## Hg2STe2Zn (P3m1, trigonal)
Stillinger-Weber (force field) results
bulk elastic modulus: 53 GPa

## AgMo7 (C2/m, monoclinic)
EAM (force field) results
bulk elastic modulus: 214 GPa

## zinc blende indium mononitride
rev-vdW-DF2 results
bulk elastic modulus: 123 GPa
measured: InN (wurtzite, P63mc): bulk modulus 125.5 GPa (X-ray diffraction)

## Ru (Fm-3m)
optB86b-vdW results
bulk elastic modulus: 328 GPa
measured: Ru (P63/mmc): bulk modulus 320.8 GPa (300 K)